Calculated properties

Crystal; Space group; Case; Theory; Result
ordered Sc0.5Al0.5N; P-6m2, #187; -; GGA-PBEsol; volume 12 Å³ per atom
AlGaInP3; Imm2, #44; same cell size and shape as InGaAlAs3; r²SCAN; calculated band gap 1.3 eV
ordered Pb3WO5Br1.5Cl0.5; Amm2, #38; ε_[001] = +2%, uniaxial; HSE06@PBE; calculated band gap 3.6 eV
Ta2AgLiO6; R32, #155; -; GGA-PBEsol; hole mass (harmonic mean over directions) 1.859 m_e
ordered In0.25Ga0.5Al0.25Sb; R3m, #160; -; GGA-PBE; volume 32 Å³ per atom
ordered NbAs0.5P0.5; Pc, #7; P = 6 GPa; GGA-PBE; volume 16 Å³ per atom
HfSi3C4; P3m1, #156; -; GFN1-xTB (tight binding); "elastic constant C33 323.2 GPa; elastic constant C44 3.37 GPa; Poisson's ratio (Hill average) 0.390"
ordered TiSi0.75Ge0.25; Pmmm, #47; -; PET-OMat-S (machine-learned potential); energy relative to the Fmmm order -2.827 meV/atom